First-principles data

We ran LAK on r2SCAN geometries on an O atom (bonded to 2 In and 1 Ga; 3.22 Å from the defect) at interstitial H (charge -1; as H on metal; nearest metals Ga at 1.6 Å, Zn at 2.0 Å, Ga at 2.7 Å, Ga at 2.8 Å and Zn at 3.0 Å) in a-InGaZnO4 (cooling rate 3 K/ps) (remark: such values missed their lab check; a learned potential made the glass; usually not the lowest form at this charge) and found that its C_Q(¹⁷O) is 4.43 MHz.